Calculated properties

## Ti-site Zr dopant at a head-to-tail 90° domain wall on the (101) plane of tetragonal PbTiO3, defect charge 0, position (0.5, 0.5, 0.5) in the cell of the nonpolar reference structure, wall area per defect 89 Å²
r²SCAN on r²SCAN+rVV10 geometries results
remark: not checked against measurements
binding energy to the wall (positive if they attract): 0.124 eV
size of its energy difference between the two domains: 0.001 eV

## lanthanum substituted for hafnium at the head-to-tail 90° domain wall on the (011) plane of HfO2 (space group Pca2_1), b↔c twin, operation (a,c,b), charge state -1, defect at (0.5, 0.5, 0) in the nonpolar parent cell, one defect per 74 Å² of domain wall
HSE06 on r²SCAN+rVV10 geometries results
remark: not checked against measurements; the two domains differ here, though by symmetry they shouldn't; the periodic cell distorts the wall's potential step; the wall slides freely from some places; uncorrected for its images' field, which can attract the wall
binding energy to the wall (positive if they attract): 0.375 eV

## Si in place of Hf at the 180° domain wall on (010) in polar orthorhombic (Pca21) Hf0.5Zr0.5O2, with the tetragonal pattern kept and the polar layers in register, cations ordered in planes that alternate along c, at -2% biaxial strain across the polar axis, charge 0, defect at (0, 0, 0) of the non-polar parent's cell, one defect per 53 Å² of wall
HSE06 on r²SCAN+rVV10 geometries results
remark: not checked against measurements; the wall slides freely from some places
binding energy to the wall (positive if they attract): 0.789 eV

## wurtzite GaN with Ge replacing Ga at the 180° domain wall on (10-10), inversion domain boundary of zigzag IDB* type, charge state +1, wall area per defect 99 Å²
LDA on r²SCAN+rVV10 geometries results
remark: not checked against measurements; uncorrected for its images' field, which can attract the wall
binding energy to the wall (positive if they attract): 0.104 eV
size of its energy difference between the two domains: 0.000 eV